bare Ru(0001), surface Ru atom (bonded to 9 Ru, and to C and O of the adsorbate; 0.1 Å above the adsorbate-free surface's top heavy atom) beside intact adsorbed MeCHO, coverage 0.99 per nm² by r2SCAN+rVV10 (remark: at best metastable, as a reacted form is lower) -> shortest bond length Ru-Ru 2.63 Å, longest bond length Ru-Ru 2.77 Å, bond length Ru-C (to the adsorbate) 2.18 Å, bond length Ru-O (to the adsorbate) 2.24 Å